Simulation summary

formula, space group, case, theory, remark, result
Hf4ZrTiN4 (hafnium zirconium titanium nitride), "P2/m, no. 10", -, rev-vdW-DF2, -, V/N 13.6 Å³/atom
InAgTe2O8, "C2/m, no. 12", "(001) biaxial strain, ε = +3%", r2SCANh, doubtful: it relaxed to a cell whose proportions differ from the given one's by over 8%, calculated band gap 1.15 eV
CdHgTl2Cl2 (cadmium mercury thallium chloride), "P-4m2, no. 115", -, DFT-r2SCAN, doubtful, DOS near E_F (about ±0.4 eV) 0.080 states/eV per atom
La2GeCN4F2, "C2/m, no. 12", -, DFT-HSE06, -, m_h* (harmonic average over directions) 0.799 m₀